{"formula": "polar orthorhombic (Pca21) ZrO₂ with Lu on 6.25% of the cation sites and Nb on 6.25% of the cation sites", "case": "stress-free, one quasi-random Zr28Lu2Nb2O64 cell", "xc": "r2SCAN+rVV10", "remark": "not checked against measurements", "mean electronic dielectric constant": 5.11}
{"formula": "InGaZnO₄ (amorphous, low density, 4.75 g/cm³)", "case": "H atom (neighbours Ga at 1.65 Å (which has 3 O), Zn at 1.88 Å (3 O), Zn at 2.14 Å (3 O); nearest O at 2.78 and 2.82 Å) at an O vacancy holding one H (charge +1; as H on metal; the missing O was bonded to 1 Ga and 3 Zn; nearest metals Ga at 1.7 Å, Zn at 2.0 Å, Zn at 2.3 Å, Zn at 2.6 Å and Ga at 3.8 Å)", "xc": "LAK on r2SCAN geometries", "remark": "such values missed their lab check, which had only other elements; a learned potential made the glass", "²H NMR quadrupolar coupling parameter C_Q [MHz]": 0.059, "quadrupolar asymmetry parameter ηQ": 0.51}
{"formula": "pristine iridium (111) substrate", "case": "Cl atom (bonded to 3 Ir of the surface) of reacted BCl3 (split into BCl2 (on Ir) and Cl (on Ir)), coverage 0.98 per nm²", "xc": "r2SCAN ΔSCF on r2SCAN+rVV10 geometries", "remark": "not checked against measurements; other products may be lower", "Cl 2p3/2 core-level shift (CLS) from Cl bound to B in gas-phase BCl₃ after conversion to the vacuum scale by adding the adsorbate-free surface's work function [eV]": -2.57, "initial-state contribution to the chlorine 2p3/2 chemical shift from chlorine bonded to boron in BCl₃ vapour, corrected by adding the adsorbate-free substrate's work function [eV]": 1.35, "final-state relaxation contribution to the Cl 2p3/2 chemical shift from chlorine bonded to boron in the free BCl₃ molecule, vacuum-referenced by adding the adsorbate-free surface's work function [eV]": -3.92}
{"formula": "YCd₃", "sg": "Cmcm, No. 63", "case": "r2SCAN structure, axes c < a < b", "xc": "hybrid DFT (HSE06)", "G/A (ballistic) across (111) [×10¹⁵ S/m²]": 0.518}